Simulation summary

Formula  Space group  Functional  Remark  Magnetic moment per atom [μ_B/atom]
ordered Ta$_{0.2}$Nb$_{0.8}$C  I4/m, #87  DFT (r2SCAN)  -  0.00
CdNi$_2$TeO$_6$  R3, #146  r2SCAN+U  -  0.00
ordered TiIn$_{0.2}$Al$_{0.8}$  P4/mmm, #123  DFT (r2SCAN)  -  0.00
CdAlSbTe  R3m, #160  r2SCANh  -  0.00
ScNb$_2$O$_6$ (scandium niobium oxide)  P4$_2$/mnm, #136  DFT (r2SCAN)  -  0.00
SrGeN  R$\bar{3}$m, #166  r2SCAN+rVV10  -  0.00
Bi$_3$TeS$_2$  P$\bar{3}$m1, #164  r2SCAN+rVV10  -  0.00
LiVO$_3$ (lithium metavanadate)  P2$_1$/c, #14  DFT (r2SCAN)  -  0.00
BaCrTeO6  C2  r2SCAN+U  -  0.00
ScMgIn  P63/mmc  r2SCAN+rVV10  -  0.00
Fe$_3$InSn$_2$ intermetallic  P6/mmm, #191  DFT (r2SCAN)  -  0.00
Ni$_2$BiS (nickel bismuth sulfide)  Pmma, #51  DFT (r2SCAN)  -  0.00
Li$_4$Zn(AsO$_4$)$_2$  P2$_1$/c, #14  r2SCAN+U  -  0.00
HgIn$_4$P$_4$S  Cm, #8  r2SCAN+rVV10  -  0.00
Heusler ScCu$_2$Ga  Fm$\bar{3}$m, #225  DFT (r2SCAN)  -  0.00
CdVO$_3$Cl  Pnma, #62  r2SCAN+rVV10  -  0.00
RhSbO$_4$  I4$_1$md, #109  DFT (r2SCAN)  -  0.00
HfZrS6  Pm  r2SCAN+rVV10  -  0.00
Ba$_8$Ta$_7$O$_{24}$ (barium tantalum oxide)  P3m1, #156  DFT (r2SCAN)  -  0.00
Lu2Si2O7  C2/m  hybrid DFT (HSE06)  -  0.00
TaRh$_4$Ga$_3$ intermetallic  I4/mmm, #139  DFT (r2SCAN)  -  0.00
AgZn$_2$InS$_4$ (silver zinc indium sulfide)  I$\bar{4}$, #82  DFT (r2SCAN)  -  0.00
BaZnMoF$_7$ (barium zinc molybdenum fluoride)  P2$_1$/c, #14  DFT (r2SCAN)  the magnetic order is undecided  0.00
Tl$_3$BS$_3$  P2$_1$/m, #11  r2SCAN+rVV10  -  0.00
CdSe (cadmium selenide)  P6$_3$mc, #186  hybrid DFT (HSE06)  -  0.00
LiZn$_2$GaS$_4$ (lithium zinc gallium sulfide)  I$\bar{4}$2m, #121  DFT (r2SCAN)  -  0.00
Ag$_2$ZnSiTe$_2$S$_2$  C2, #5  hybrid DFT (HSE06)  -  0.00
NiIr$_3$ intermetallic  I4/mmm, #139  r2SCAN+rVV10  -  0.31
AuAsO$_4$  C2/c, #15  DFT (r2SCAN)  -  0.00
ordered Sb$_2$Te$_{1.5}$Se$_{1.5}$  Cm, #8  HSE06+D3  -  0.00
InGaSnO$_5$ (indium gallium tin oxide)  P2/m, #10  DFT (r2SCAN)  -  0.00
CuSiAsS  R3m, #160  r2SCAN+rVV10  -  0.00